First-principles data

Formula  Space group  Method  Remark  Compression modulus [GPa]
Cs2LaYZn2Te6  C2/m  PET-MAD-S 1.6 (machine-learned potential)  -  19
MnSiSb2  P3m1, no. 156  MACE-MPA-0 (machine-learned potential)  doubtful: it relaxed to a cell whose proportions differ from the given one's by over 8%  36
ordered Mg0.5Zn0.5Se  P6_3mc, no. 186  SevenNet-l3i5 (machine-learned potential)  -  48
Cs2Zn2B2AsP3O16  P1, no. 1  MACE-MPA-0 (machine-learned potential)  -  25